Calculated properties

We ran HSE06 on r²SCAN geometries on an In atom (bonded to 6 O at 2.08 to 2.41 Å) in amorphous indium-gallium oxide (2:1 In:Ga) (defect-free, quenched sample 7) (remark: such values missed their lab check, which had only other elements; a learned potential made the glass) and found that its ¹¹⁵In NQCC (C_Q) is -235 MHz.
We ran r²SCAN-D4//ωB97X-D3(BJ) on gaseous Mg(SiMe3)Cl (name: chloro(trimethylsilyl)magnesium) (remark: not checked against measurements) and found that its VIE is 8.27 eV, its adiabatic ionisation energy is 7.62 eV, its electron affinity (adiabatic) is 0.76 eV and its VDE of the anion is 1.33 eV.